crystal  case  functional  remark  0 K thermochemical limit for the reaction [eV]
gas-phase dissociative ionization e⁻ + OiPr → iPr + O⁺ + 2 e⁻  parent molecule: isopropoxyl radical  CCSD(T)//ωB97X-D3(BJ)  not checked against measurements  17.37